First-principles data

crystal & case & method & remark & result \\
\hline
additional O atom in a-Ti35Al15N50 & in one cell, at the highest saddle of the easiest endless path, with nearby atoms Ti 1.80, Ti 1.94, N 2.41 Å away, without zero-point energy & DFT (r2SCAN) & not checked against measurements; a most stable site has a host atom moved to another place, and a lower one may have been missed; for H in metallic glasses such barriers are mostly above the measured ones; a learned potential made the glass & activation energy for diffusion 3.12 eV \\
bare Ru(0001) & RuO4 adsorbed on a full inhibitor layer of aniline (bound by aniline → C6H6N* + ½ H2; 1.9 per nm²), 1.57 nm² cell & transition-state theory on r2SCAN+rVV10 & not checked against measurements; with estimated vibrations & Arrhenius activation energy of molecular desorption at 250 °C 4.70 eV; base-10 logarithm of the Arrhenius A factor for non-dissociative desorption in s⁻¹ at 250 °C 17.2; log10 of the molecular desorption rate constant in s⁻¹ at 150 °C -38.8; log10 of the molecular desorption rate constant in s⁻¹ at 250 °C -28.1; log10 of the molecular desorption rate constant in s⁻¹ at 350 °C -20.8 \\
alpha-quartz silicon(IV) oxide & Mg_Si–Sn_Si center, total magnetization (μB): 0 for q = 0, 1 for q = -1 & DFT (r2SCAN) & it has rearranged away from the named sites; this method missed its lab check & (-/0) thermodynamic transition level above the valence band edge 2.14 eV; (-/0) thermodynamic transition level below the conduction band edge 4.47 eV \\
reaction WH(Cp)* → W(Cp)* + H* on W(110) & - & r2SCAN+rVV10//rev-vdW-DF2 & the same calculation in rev-vdW-DF2 missed its lab check & activation barrier relative to the adsorbed reactant 0.52 eV \\